Calculated properties

According to r²SCAN+rVV10, EtOH adsorbed on AlN(0001), with NH2 on three in four of the top Al atoms and NH3 on the rest (non-dissociative adsorption, θ = 1.00 nm⁻²) (remark: not checked against measurements; the slab has an unscreened polarization field) has an Ead (negative values indicate attraction to the surface) of -0.48 eV.

At the r²SCAN+rVV10 level, GaI3 adsorbed on α-cristobalite SiO2(101) with 4.9 × 10¹⁴ single silanols per cm² (non-dissociative adsorption, θ = 0.61 nm⁻²) (remark: this method missed its lab check; counts from the monomer, though the vapour can be largely dimers) shows an Ead (negative values indicate attraction to the surface) of -1.16 eV.

According to vdW-DF2, GeCl4/H(1 ML, fcc)/Ru(0001) (non-dissociative adsorption, θ = 0.99 nm⁻²) (remark: not checked against measurements) has an Ead (negative values indicate attraction to the surface) of -0.39 eV.

At the RPBE//rev-vdW-DF2 level, zinc adatom on zinc-precovered iridium (111) (15.5 × 10¹⁴ preadsorbed atoms/cm²) (surface cell area 1.03 nm²) (remark: the same calculation in rev-vdW-DF2 missed its lab check on clean surfaces) shows an adsorption energy, with more negative values meaning stronger binding of -0.01 eV and a change in adsorption energy relative to the clean surface (positive = weaker binding) of 1.25 eV.

According to optB88-vdW//rev-vdW-DF2, cyclo-[CH(SiCl3)CHCHCHCH] on Si-terminated CoSi2(111) (remark: the same calculation in rev-vdW-DF2 missed its lab check) has an adsorption energy, with more negative values meaning stronger binding of -0.86 eV and a reaction energy of formation from gaseous HCl, SiH4, CH4 and H2 of 2.46 eV.

According to rev-vdW-DF2, SiMe3(OMe) adsorbed on Mo(110), with half a layer of O in threefold hollows (2×1) (coverage 0.89 per nm², intact) (remark: not checked against measurements; at best metastable, as a reacted form is lower in r2SCAN+rVV10) has an Ead (negative values indicate attraction to the surface) of -0.77 eV.

At the rev-vdW-DF2//r²SCAN+rVV10 level, SiMe3Cl adsorbed on bare monoclinic HfO2(-111) (non-dissociative adsorption, θ = 0.76 nm⁻²) (remark: not checked against measurements; at best metastable, as a reacted form is lower in r2SCAN+rVV10) shows an Ead (negative values indicate attraction to the surface) of -0.68 eV.

According to r²SCAN+rVV10//rev-vdW-DF2, cod adsorbed on Rh(111) (cod: 1,5-cyclooctadiene) (remark: the same calculation in rev-vdW-DF2 missed its lab check; the slab's lower magnetic state isn't used) has an adsorption energy, with more negative values meaning stronger binding of -2.57 eV and an E_form using CH4 gas and H2 gas as references of 6.64 eV.

According to r²SCAN+rVV10, Hf(NMe2)4 adsorbed on bare β-Ga2O3(010) (non-dissociative adsorption, θ = 0.73 nm⁻²) (remark: not checked against measurements; partly dissociated, with a bond stretched by over 18%; the surface is metastable, as it has a lower form; a bond of the surface opens) has an Ead (negative values indicate attraction to the surface) of -5.63 eV.

According to RPBE-D3//r²SCAN+rVV10, (2,4-dimethylpentadienyl)(ethylcyclopentadienyl)ruthenium adsorbed on Si(100)-(2×1), with one H on each dimer atom (non-dissociative adsorption, θ = 0.85 nm⁻²) (remark: not checked against measurements) has an Ead (negative values indicate attraction to the surface) of -0.62 eV.

According to HSE06-D3//r²SCAN+rVV10, SF6 on fluorinated α-Al2O3(0001) with 15.3 bridging F/nm² (non-dissociative adsorption, θ = 0.73 nm⁻²) (remark: not checked against measurements) has an Ead (negative values indicate attraction to the surface) of -0.22 eV.

According to rev-vdW-DF2//r²SCAN+rVV10, atomic Br on NH2/NH-covered β-Si3N4(0001) (6.0 and 6.0 per square nanometre, respectively) (θ = 0.67 nm⁻²) (remark: not checked against measurements; a self-trapped state could be lower; the gap nearly closes, so it's sensitive to the cell and method) has an Ead (negative values indicate attraction to the surface) of -1.12 eV and an Ead referenced to 0.5 Br2 of 0.12 eV.

At the r²SCAN+rVV10 level, SF6 adsorbed on the clean Cu(111) surface (non-dissociative adsorption, θ = 1.14 nm⁻²) (remark: this method missed its lab check; at best metastable, as a reacted form is lower in r2SCAN+rVV10) shows an Ead (negative values indicate attraction to the surface) of -0.27 eV.

According to r²SCAN+rVV10, SiF2 adsorbed on the clean Co(0001) surface (non-dissociative adsorption, θ = 1.19 nm⁻²) (remark: this method missed its lab check; a lower site may have been missed) has an Ead (negative values indicate attraction to the surface) of -2.70 eV.

According to HSE06-D3//r²SCAN+rVV10, AlMe2Cl adsorbed on chlorinated rutile TiO2(110), with 2.6 terminal Cl and 2.6 bridging Cl per nm² (non-dissociative adsorption, θ = 0.87 nm⁻²) (remark: not checked against measurements; depends on the slab's thickness; counts from the monomer, though the vapour can be largely dimers; at best metastable, as a reacted form is lower in r2SCAN+rVV10) has an Ead (negative values indicate attraction to the surface) of -1.85 eV.

According to r²SCAN+rVV10//rev-vdW-DF2, Rh(Me-amd)(CO)2 adsorbed on Al/Rh-terminated RhAl(110) (Me-amd: N,N'-dimethylacetamidinate) (remark: the same calculation in rev-vdW-DF2 missed its lab check) has an adsorption energy, with more negative values meaning stronger binding of -3.42 eV and a ΔEf (vs. Rh(s), CH4(g), NH3(g), H2O(g), H2(g)) of 6.96 eV.

At the rev-vdW-DF2 level, the Si-terminated TiSi(210) slab with SiH4 adsorbed (bulk axes b < c < a) (remark: this method missed its lab check) shows an adsorption energy, with more negative values meaning stronger binding of -1.13 eV.

At the rev-vdW-DF2//r²SCAN+rVV10 level, C2H6 at the OH-terminated 4H-SiC(0001) surface, one OH per topmost Si (non-dissociative adsorption, θ = 1.02 nm⁻²) (remark: not checked against measurements; an idealized termination) shows an Ead (negative values indicate attraction to the surface) of -0.18 eV.

At the ωB97M-V//r²SCAN+rVV10 level, SiH2(NHtBu)2 adsorbed on bare Ge(100), with buckled dimers (p(2×2)) (coverage 0.39 per nm², intact) (remark: the same calculation in r2SCAN+rVV10 missed its lab check) shows an Ead (negative values indicate attraction to the surface) of -1.60 eV.

According to RPBE-D3//r²SCAN+rVV10, atomic F adsorbed on a free monolayer of h-BN (coverage 0.74 per nm²) (remark: not checked against measurements; the gap nearly closes, so it's sensitive to the cell and method) has an Ead (negative values indicate attraction to the surface) of -1.67 eV and an Ead referenced to 0.5 F2 of -0.69 eV.

According to r²SCAN+rVV10, EtI adsorbed on bare β-Mo2N(001) (non-dissociative adsorption, θ = 0.69 nm⁻²) (remark: this method missed its lab check; the surface is metastable, as it has a lower form; at best metastable, as a reacted form is lower in r2SCAN+rVV10) has an Ead (negative values indicate attraction to the surface) of -1.27 eV.

At the optB88-vdW//rev-vdW-DF2 level, Al(CH3)3 adsorbed on Al-terminated theta-CuAl2(001) (remark: the same calculation in rev-vdW-DF2 missed its lab check) shows an adsorption energy, with more negative values meaning stronger binding of -1.03 eV and a ΔEf (vs. Al(s), CH4(g), H2(g)) of 0.79 eV.

At the RPBE level, H(ads) on bare TiN(100), atomic adsorption (θ = 0.86 nm⁻²) (remark: the same calculation in r2SCAN+rVV10 missed its lab check) shows an Ead (negative values indicate attraction to the surface) of -1.96 eV and an Ead referenced to 0.5 H2 of 0.33 eV.

According to rev-vdW-DF2, adsorbed Al(CH3CH(CH2)CH3)I2 on γ-TiAl(110) with Al termination (remark: this method missed its lab check; some starts fell apart, so it may be short-lived) has an adsorption energy, with more negative values meaning stronger binding of -1.98 eV and a formation energy ΔEf with respect to solid aluminum and gaseous CH4, HI and H2 of -1.38 eV.

At the rev-vdW-DF2//r²SCAN+rVV10 level, SiH3(NMe2) adsorbed on a free monolayer of MoS2 (coverage 0.72 per nm², intact) (remark: not checked against measurements) shows an Ead (negative values indicate attraction to the surface) of -0.45 eV.

At the r²SCAN+rVV10 level, TaCl5 adsorbed on bare C54-TiSi2(001) (coverage 0.64 per nm², intact) (remark: not checked against measurements; the thin slab distorts; the surface is metastable, as it has a lower form; at best metastable, as a reacted form is lower in r2SCAN+rVV10) shows an Ead (negative values indicate attraction to the surface) of -5.10 eV.

According to RPBE-D3//r²SCAN+rVV10, HNMe2 adsorbed on diamond(100)-(2×1), with one H on each dimer atom (non-dissociative adsorption, θ = 0.99 nm⁻²) (remark: not checked against measurements) has an Ead (negative values indicate attraction to the surface) of -0.30 eV.

At the r²SCAN+rVV10 level, F(ads) on bare NiAl(110), atomic adsorption (θ = 1.08 nm⁻²) (remark: this method missed its lab check) shows an Ead (negative values indicate attraction to the surface) of -4.66 eV and an Ead referenced to 0.5 F2 of -3.79 eV.

According to rev-vdW-DF2//r²SCAN+rVV10, Ga(NMe2)3 adsorbed on bare amorphous InGaZnO4 (non-dissociative adsorption, θ = 0.86 nm⁻²) (remark: not checked against measurements; the gap nearly closes, so it's sensitive to the cell and method; one small patch, and a learned potential made the glass; counts from the monomer, though the vapour can be largely dimers; a bond of the surface opens) has an Ead (negative values indicate attraction to the surface) of -3.58 eV.

According to ωB97M-V//r²SCAN+rVV10, Si(nPr)Cl3 adsorbed on amorphous Si2N2O with 1.7 NH2, 3.4 OH and 3.4 NH per nm² (non-dissociative adsorption, θ = 0.85 nm⁻²) (remark: not checked against measurements; one small patch, and a learned potential made the glass; the surface is metastable, as it has a lower form) has an Ead (negative values indicate attraction to the surface) of -0.70 eV.

At the HSE06-D3//r²SCAN+rVV10 level, Si0.5Ge0.5(100) with OH on each dimer's Si and H on its Ge, on alternate sides of the row, with adsorbed CH4 (non-dissociative adsorption, θ = 0.82 nm⁻²) (remark: not checked against measurements; one random arrangement of the alloy) shows an Ead (negative values indicate attraction to the surface) of -0.18 eV.